Simulation summary

compound & symmetry & case & method & remark & result \\
\hline
magnesium indium nitride Mg$_{4}$In$_{2}$N & I4$_{1}$/amd & (101) facet, terminated by In over Mg, In and Mg & r2SCAN meta-GGA & - & mean in-plane tensile surface stress 1.2 N/m \\
NaPO3 & P-1 & interstitial Na, in the growth that favours it most & r²SCAN with HSE06 band edges & further charges may be stable & defect formation energy of the +1 charge state for E$_{F}$ at the valence band edge -2.85 eV \\
lanthanum bismuth sulfide La$_{4}$Bi$_{2}$S$_{9}$ & Pnma & La interstitial, at the defect's most favorable μ limit & r²SCAN+rVV10 with HSE06 band edges & further charges may be stable & defect formation energy of the +3 charge state for E$_{F}$ at the valence band edge 0.13 eV; defect formation energy of the +2 charge state for E$_{F}$ at the valence band edge 1.69 eV; defect formation energy of the +1 charge state for E$_{F}$ at the valence band edge 3.33 eV; defect formation energy of the 0 charge state for E$_{F}$ at the valence band edge 5.01 eV \\
CdAg$_{2}$SiTe$_{2}$Se$_{2}$ & C2 & F atom occupying a Se lattice site & r²SCAN+rVV10 with HSE06 band edges & further charges may be stable & ε(1+/1-) − E$_{v}$ 1.23 eV; E$_{c}$ − ε(1+/1-) 0.10 eV \\
strontium titanium oxide Sr$_{6}$TiO$_{8}$ & Fm-3m & F atom occupying an O lattice site, Wyckoff position 24e at (0.2, 0, 0) & HSE06 hybrid DFT & further charges may be stable & ε(1+/0) − E$_{v}$ 4.05 eV; E$_{c}$ − ε(1+/0) 0.70 eV \\
monoclinic ZrO2 & P21/c & Sr on Zr's site next to a vacancy of O & r2SCAN meta-GGA & - & lowest obtained energy ΔE$_{min}$ at 4.91 Å defect spacing and charge 0, measured from the closest-pair configuration 1.22 eV; lowest obtained energy ΔE$_{min}$ at 5.02 Å defect spacing and charge 0, measured from the closest-pair configuration 1.18 eV \\
Hf5Si3 & P63/mcm & (0001) surface, ending in Hf3Si3 over 2 Hf & r2SCAN meta-GGA & - & vacuum work function 4.15 eV \\
zinc beryllium oxide Zn$_{3}$BeO$_{4}$ & Pmn2$_{1}$ & missing O atom, Wyckoff position 4b at (0.22, 0.68, 0.6), most favourable chemical potential limit for the defect & r²SCAN with HSE06 band edges & further charges may be stable & defect formation energy of the +2 charge state for E$_{F}$ at the valence band edge -2.73 eV; defect formation energy of the +1 charge state for E$_{F}$ at the valence band edge -0.62 eV; defect formation energy of the 0 charge state for E$_{F}$ at the valence band edge 1.05 eV \\
BeCdGe2P4 & I-4 & P vacancy & DD-RSH-CAM & - & ε(1+/0) − E$_{v}$ 0.33 eV; E$_{c}$ − ε(1+/0) 1.42 eV; ε(0/1-) − E$_{v}$ 0.74 eV; E$_{c}$ − ε(0/1-) 1.00 eV \\
Zr2TiC3 & P-3m1 & (10-11) surface, ending in Zr over C and Zr & r2SCAN meta-GGA & - & vacuum work function 2.86 eV \\
Sr$_{2}$GeO$_{4}$ & Fddd & C atom occupying an O lattice site & HSE06 hybrid DFT & further charges may be stable & ε(1+/0) − E$_{v}$ 3.08 eV; E$_{c}$ − ε(1+/0) 2.15 eV; ε(0/1-) − E$_{v}$ 3.76 eV; E$_{c}$ − ε(0/1-) 1.48 eV; ε(1-/2-) − E$_{v}$ 4.90 eV; E$_{c}$ − ε(1-/2-) 0.33 eV \\
Ca-Pt-Al compound Ca$_{2}$Pt$_{2}$Al & C2/c & (001) facet, terminated by a half-occupied layer of Al over Ca & r2SCAN meta-GGA & - & mean in-plane tensile surface stress 1.3 N/m \\